Computed values

crystal & symmetry & theory & calculated bandgap energy [eV] \\
\hline
ZrScCoO5 & Pbam & r²SCAN+U & 2.85 \\
Zn2S3 & C2221 & r²SCAN+rVV10 & 1.78 \\
IrAu3OF4 & Cmme & r²SCAN+rVV10 & 0.00 \\
FeWCl5 & Ama2 & r²SCAN+U+rVV10 & 3.06 \\